Formula	Symmetry	Case	Functional	Remark	Result
triclinic gadolinium bromotungstate (GdWO4Br)	P-1	T = 300 K	r²SCAN	-	four-phonon share of heat-carrying phonon scattering in per cent 15; Wigner coherence term as a percentage of total κ_L 29
SrIr4SnP2	P4/mmm	-	r²SCAN	-	electric field gradient V_zz at Ir 21.7 ×10²¹ V/m²; Ir quadrupolar asymmetry parameter η_Q 0.55
orthorhombic Ag2NiCoF7	Imma	-	r2SCAN+U	-	N_v at 300 K 3e+20 cm⁻³; energy offset ΔE to the next same-spin valence band 0.01 eV; absolute energy difference between the majority- and minority-spin VBMs 0.12 eV
LiBa2ReN4	P21/m	La on Ba's site, site 2e at 0.76 0.25 0.95	r2SCAN with HSE06 band edges	further charges may be stable	(+1/0) defect level above the top of the valence band 2.77 eV
film of InF3(01-12) on Mg3Nb6O11(0001)	-	-	r2SCAN+rVV10	-	dipole potential step across the interface 0.84 eV
monolayer Bi2Se3 contacted by RuO2(110)	-	-	r2SCAN+rVV10 with HSE06 band edges	this method failed a lab check: a barrier's change between two contacts, against spectra	n-type Schottky barrier -0.166 eV
ilmenite TiSnO3	-	Al_Ti defect, in the growth limit that most favours this defect	r2SCAN+rVV10 with HSE06 band edges	-	formation energy in the 0 charge state with the Fermi level at the valence band maximum 1.11 eV; formation energy in the -1 charge state with the Fermi level at the valence band maximum 1.13 eV
ferroelectric potassium dihydrogen phosphate	-	T = 300 K	r²SCAN	-	four-phonon share of heat-carrying phonon scattering in per cent 11